First-principles data

monoclinic TaHfYO6 (space group P21/c, #14) / HSE06 / calculated direct band gap 5.99 eV
monoclinic Be2Y2CaSi2O10 (space group P21/c, #14) / HSE06 / calculated direct band gap 6.93 eV
Li4Sr3Ge2N6 (space group Cm) / HSE06 / calculated direct band gap 3.38 eV / calculated E_gap with SO coupling 3.35 eV
orthorhombic AlCuSeS (space group I212121, #24) / HSE06 / calculated direct band gap 2.64 eV / mass density 4.13 g/cc / energy relative to competing phases 9 meV/atom